Simulation summary

Task: estimate the PBEsol (partly with r2SCAN force constants) + T-matrix result for a Bi$_{\mathrm{Si}}$ center in 4H-silicon carbide (4H polytype, hexagonal (h) Si site, charge +1) (remark: not checked against measurements; the defect's scattering is probably a little low; a charged defect's resonance can depend on the cell's size; from a small supercell, whose images affect the defect strongly).
Answer: lowest phonon scattering resonance frequency (sharp or broad) from phase-shift analysis 3.4 THz